Crystal	System	Functional	Remark	Result
OH-terminated amorphous SiO2 (4.1 OH nm⁻²)	acetylacetone (enol) adsorbed, 10 Pa gas pressure, 1.45 nm² cell	transition-state theory on optB88-vdW//r²SCAN+rVV10	not checked against measurements; one patch of a glass that a learned potential made; the slab has a lower form	log10 of the equilibrium site occupancy (fraction of sites) by the intact molecule at 250 °C, neglecting reactions -1.9
rutile cell of 8 TiO2 formula units with 2 Ti replaced with Y and 2 H inserted interstitially	lowest arrangement found, stress-free, space group Ima2, the ideal rutile cell's axes a ≤ b	DFT (LDA)	the same calculation in r2SCAN+rVV10 missed its lab check; undoped rutile TiO2 comes out much too soft	soft phonon frequency for polarization along a 231 cm^-1; soft-mode frequency along the b axis 231 cm^-1; soft TO mode frequency for E ∥ c 141 cm^-1; Δε_soft/ε_ion along a 0.45; soft-mode dielectric strength normalised to the sum over all polar phonons (E ∥ b) 0.45; c-axis soft-mode contribution normalized to the c-axis ionic dielectric constant 0.22
gas-phase reaction Zr(OtBu)4 → Zr(OtBu)3 + OtBu	-	PBE0-D3(BJ)	-	interatomic distance from zirconium to the oxygen atom of the leaving ligand in the reactant 1.925 angstrom; total Wiberg-Mayer bond order to the dissociating ligand 0.95; inverse compliance constant of the breaking bond 375 N/m; q_Bader(leaving ligand) in the reactant -0.66 e; electronic dissociation energy to unrelaxed fragments 507 kJ/mol
amorphous sp²-bonded BN	reaction B-N + NH3 → B-NH2 + H-N of one molecule with one B-N bond, at one 1.46 Å bond picked as typical, with the attacked B bonded to 3 N, and the leaving N to 3 B at angles of 106° and 128° to the bond, in the product	r²SCAN+rVV10	the glass is a bond-switching model; other bonds change too	d(B–N) between the attacked and leaving atoms 3.60 angstrom; B···N separation of the attacked centre and the guest molecule's N 1.44 angstrom; d(N_molecule–H_transferred) 4.52 angstrom; d(N_leaving–H_transferred) 1.02 angstrom